Calculated properties

According to LDA, the neutral point defect v_Sc (8-fold site) in Sc5Si3 (P63/mcm) (32-atom simulation cell) has a N(E) within ~0.4 eV of EF of 0.705 states/eV per atom.

According to PBEsol, WMoAl2 (P4mm) has a volume of 15 Å³/atom.